DFT results

tetragonal Co₂Cu (space group #139)
functional: MACE-MPA-0 (machine-learned potential)
cell volume per atom: 11.3 Å^3/atom

monoclinic Ge₄SSe₃ (space group #6), +2% isotropic strain within the (001) plane
functional: rev-vdW-DF2
average electron effective mass: 0.25 m0

monoclinic Pb₂OF₅ (space group #12), constrained to the Sn₂OF₅ lattice
functional: HSE06
calculated energy band gap: 1.83 eV

CoCu (space group R-3m), -0.75% uniaxial strain along [11-20]
functional: PBE
cell volume per atom: 11.4 Å^3/atom

rock-salt niobium(III) nitride
functional: WC
N(E) within ~0.2 eV of EF: 0.454 states/eV per atom
average electron speed at the Fermi level: 8.686 10⁵ m/s

monoclinic TiNbMoSi₆ (space group #3)
functional: WC
E_form: -0.61 eV per atom

trigonal Cu₂InGaO₄ (space group #164), +2.4% isotropic strain within the (101̄0) plane
functional: PBE+D3(BJ)
remark: without LO-TO splitting
ω_max(Γ): 657 cm-1

WMoO6, sheet, +2.4% biaxial strain in its plane
functional: LDA+U
strain-induced change in total energy: 18.92 meV/atom
average in-plane stress σ2D (+ tensile, − compressive): 7.343 N/m

monoclinic Ag₃Cu₃Sn₂ (space group #6)
functional: PET-OMAD-S (machine-learned potential)
E_form: 0.01 eV per atom

monoclinic MgZn₇O₈ (space group #6), -1.5% strain along [001], no Poisson relaxation
functional: PBE
average electron effective mass: 0.18 m0

BaPd2P2 (space group I4/mmm), started as I4/mmm
functional: PBE
cell volume per atom: 19.4 Å^3/atom

cubic diamond (carbon), +3% biaxial strain parallel to (001), zero out-of-plane strain
functional: GW (G₀W₀@PBE)
calculated energy band gap: 4.59 eV
expt.: unstrained C (diamond II, Fd-3m): band gap = 5.47 eV

SnGeSb₄Te₈, freestanding sheet, +2% uniaxial strain along the shortest lattice vector
functional: HSE03
calculated energy band gap: 0.66 eV

cubic Ca₃AsCl₃ (space group #221)
functional: LDA
remark: doubtful: it includes the strain energy of another functional's geometry
E_form: -2.19 eV per atom

SnGeAs4Se8, sheet
functional: r2SCAN+rVV10
remark: doubtful
E_vac − E_CBM: 5.07 eV

orthorhombic titanium monosilicide (space group #65), +1.5% isotropic strain within the (001) plane
functional: PBE
longest Si bond length in the first coordination shell: 2.840 angstrom
relative change in the (001) interplanar spacing: -1.172 %

orthorhombic AsGaS₂Te (space group #44), constrained to the SbGaS₂Te lattice
functional: r2SCAN
average nearest-neighbor distance: 2.373 angstrom
As-site bond length averaged over the 4 nearest neighbours: 2.625 angstrom

TbMn6Ge6 (space group P6/mmm)
functional: PBE
E_form: -0.31 eV per atom

W3ZrSe8 (space group P-6m2)
functional: PBE+D3(BJ)
lowest zone-center optical phonon frequency (negative if imaginary): 15.79 cm-1

trigonal GST147, +2.4% biaxial strain parallel to (0001), zero out-of-plane strain
functional: LDA (VWN)
remark: doubtful: the gap is so narrow that the bands may be crossed or inverted
calculated smallest direct gap: 0.124 eV

LaYAl2O6 (space group I-42m), -1.2% uniaxial strain along [100]
functional: PBE
average electron effective mass: 0.63 m0

rhombohedral K₃RbSeO₄ (space group #160)
functional: MACE-MPA-0 (machine-learned potential)
E_form: -1.27 eV per atom

AgBiCl₄, freestanding sheet
functional: LDA
remark: doubtful
harmonic average of the effective mass of holes over crystal directions: 1.285 m0

orthorhombic W₂Nb₃ (space group #69)
functional: LDA
N(E) within ~0.2 eV of EF: 0.750 states/eV per atom

monoclinic Ge₂PdNiSi₄ (space group #6), constrained to the Pt₂PdNiSi₄ lattice
functional: PBEsol
calculated energy band gap: 0.00 eV

monoclinic HfO2 (space group P21/c)
functional: LDA
remark: doubtful: it includes the strain energy of another functional's geometry
energy difference ΔE with respect to the Pca21 phase: -16.87 meV/atom

monoclinic As₂Sb₂S₃Te₃ (space group #8)
functional: LDA
remark: doubtful: the gap is so narrow that the bands may be inverted
harmonic average of the effective mass of holes over crystal directions: 0.501 m0

TaNbCN (space group R3m), +3% biaxial strain in the (11-20) plane, other dimensions held
functional: LDA
average nearest-neighbor distance: 2.199 angstrom
shortest Ta nearest-neighbour distance: 2.173 angstrom
longest Ta bond length in the first coordination shell: 2.305 angstrom

monoclinic Sr₂BiTaO₆ (space group #14)
functional: PBEsol
cell volume per atom: 14.7 Å^3/atom

monoclinic Mg₂CdZnSe₄ (space group #6), +2% strain along [100], no Poisson relaxation
functional: r2SCAN+D3(BJ)
strain-induced change in total energy: 2.943 meV/atom
σ_uniaxial (tensile > 0): 1.833 GPa

orthorhombic CaPbZr₂O₆ (space group #38), at a pressure of 8 GPa
functional: PBEsol
cell volume per atom: 13.0 Å^3/atom

YInN2 (space group Pmmn)
functional: r2SCAN
calculated energy band gap: 1.97 eV